{"compound": "W3SnSe4Te4", "space_group": "Pmm2", "system": "on the lattice of W3VSe4Te4", "method": "rVV10", "lowest optical phonon at the zone centre (negative if imaginary) [cm⁻¹]": 14.96}
{"compound": "Cu1 Mg2 Ni1", "space_group": "Fm-3m, No. 225", "method": "optPBE-vdW", "lowest optical phonon at the zone centre (negative if imaginary) [cm⁻¹]": 109.1}